Simulation summary

an isolated pair of neutral Pd and La atoms, lowest electronic state found, relative to the separate atoms / scalar-relativistic PBE0 (remark: not checked against measurements) / interaction energy (0.35 Å apart): 9400.1 eV / interaction energy (0.4 Å apart): 6535.6 eV / interaction energy (0.45 Å apart): 4708.7 eV / interaction energy (0.5 Å apart): 3466.1 eV / interaction energy (0.6 Å apart): 1929.7 eV / interaction energy (0.7 Å apart): 1116.6 eV
monoclinic HfZrO4 (P21), point defect F_{i}, alloy with an ordered atomic arrangement / r2SCAN (remark: the spin is unsure; a lower state may be missing) / unpaired electrons (charge -1): 0.0
Ru growth on Ru(0001) by thermal ALD with alternating pulses of Ru(acac)3 and SiH4, doses: 10 Pa for 2 s then 100 Pa for 10 s, with 5 s purges, acac: acetylacetonate / a mean-field microkinetic model on r2SCAN+rVV10//rev-vdW-DF2 (worse than guessing on published processes) (remark: this model missed its lab check; the model has no sink for the precursor's carbon, so any that stays limits growth; no growth of Ru, with solid Ru2Si3 favoured; that may be false, as this functional puts deposition too far uphill) / net Ru growth per cycle (100 °C): 0.00 atoms/nm²
amorphous Si3N4 with NH2 and NH surface densities of 4.3 and 4.3 nm⁻², respectively, Al atom (bonded to 3 C, and to N of the surface) of intact adsorbed AlEt3, at a coverage of 0.86/nm² / r2SCAN on r2SCAN+rVV10 geometries (remark: one small patch, and a learned potential made the glass; the surface is metastable, as it has a lower form) / Bader charge of Al (ground state): 2.29 e / Bader charge of Al (with the core hole, counting its charge): 2.34 e / adsorbate's gain of Bader electrons with the core hole (which overstates the charge transfer): 0.18
gas-phase reaction e + VH4 → VH3 + H⁺ + 2e / CCSD(T)//ωB97X-D3(BJ) (remark: not checked against measurements) / thermochemical threshold energy at 0 K: 15.40 eV
one Co atom on free-standing pristine monolayer h-BN, at 6% biaxial tension, where it lands, in a periodic sheet of 72 atoms / HSE06+rVV10 on r2SCAN+rVV10 geometries / highest filled level relative to the vacuum (on the atom's side): -3.92 eV / lowest empty level relative to the vacuum (on the atom's side): -2.02 eV
SiH4 on a-SiO2 with 2.1 OSiMe3 and 2.1 OH per nm², non-dissociative adsorption, θ = 0.69 nm⁻² / r2SCAN+rVV10 (remark: not checked against measurements; distant slab atoms move, so it may depend on the cell's size; one small patch, and a learned potential made the glass; the surface is metastable, as it has a lower form) / adsorption energy (negative if bound): -0.31 eV
hydroxylated monoclinic ZrO2(-111), with 4.5 bridging OH per nm², reaction HfI4 → HfI3* + I*, 1.33 nm² cell / r2SCAN+rVV10 (remark: not checked against measurements) / reaction energy (from the separated reactants to the adsorbed products): -3.31 eV
hydroxylated β-Ga2O3(010), with 5.8 terminal OH and 5.8 bridging OH per nm², after adsorbing 1.5 HCl per nm², 1.37 nm² cell / rev-vdW-DF2//r2SCAN+rVV10 / shift of the vacuum level from the unmodified surface (against the potential deep in the slab): 0.12 eV
hydroxylated anatase TiO2(001) surface (4.7 terminal OH/nm²), C atom (in C6H19N2Si, which has no bond to the surface; bonded to 3 H and Si; C-Si 1.85 Å) of reacted SiMe2(NMe2)2 (turned into C6H19N2Si (with H from the slab, with no bond to the surface)), at a coverage of 0.78/nm² / PBEsol ΔSCF on r2SCAN+rVV10 geometries (remark: not checked against measurements; the real surface's full reconstruction is left out; other products may be lower) / core-level C 1s binding-energy shift (relative to C bonded to 3 H and Si in gaseous SiMe2(NMe2)2): 0.82 eV
surface decomposition of WOI* to WI* + O* on the Si termination of tetragonal-phase WSi2(112) / harmonic transition-state theory on rev-vdW-DF2 (remark: this method missed its lab check on barriers; the saddle has no imaginary mode on a rigid slab; the barrier may be too low, as DFT didn't follow the whole path) / log10 of the forward rate constant in s⁻¹ (200 °C): 0.4 / log10 of the forward rate constant in s⁻¹ (300 °C): 2.5 / log10 of the forward rate constant in s⁻¹ (400 °C): 4.0
surface reaction cyclo[CH2CH2CH2CH2CH](ads) → cyclo[CH2CH2CH2CHCH](ads) + H(ads) on PtSi(011) (Si termination, b < a < c setting) / optB88-vdW//rev-vdW-DF2 (remark: not checked against measurements) / reaction energy (each species adsorbed separately): -0.23 eV